First-principles data

When a parallel-plate capacitor of wurtzite-type Al0.67Sc0.33N(0001) with both Mo(110) plates grounded (8 cation planes thick, ordered alloy with zigzag chains of the rarer cation, bcc Mo strained to fit the film, abrupt single-domain model, with 1 N removed and 1 O added for each outermost cation at its top interface, polarized away from the top interface, planes counted from the interface that the polarization points away from) is calculated with r2SCAN+rVV10 (remark: not checked against measurements), the density of states at the Fermi level in cation plane 1 is 0.089 per eV per cation, the density of states at the Fermi level in cation plane 2 is 0.0039 per eV per cation, the density of states at the Fermi level in cation plane 3 is 0.00077 per eV per cation, the density of states at the Fermi level in cation plane 4 is 0.00015 per eV per cation, the density of states at the Fermi level in cation plane 5 is 0.00028 per eV per cation and the density of states at the Fermi level in cation plane 6 is 0.0014 per eV per cation.